Computed values

When an O atom (bonded to 1 Ga and 3 Zn; 2.87 Å from the defect) at an O vacancy holding two H (charge +2; as one H on metal and a hydroxyl; the missing O was bonded to 3 In and 1 Zn; nearest metals Zn at 1.7 Å, In at 2.2 Å, In at 2.3 Å, In at 2.5 Å and Zn at 3.0 Å) in InGaZnO4 (amorphous) is calculated with LAK on r²SCAN geometries (remark: such values missed their lab check; a learned potential made the glass; the sign means little, as η is near 1), the NQCC C_Q for ¹⁷O is -1.83 MHz.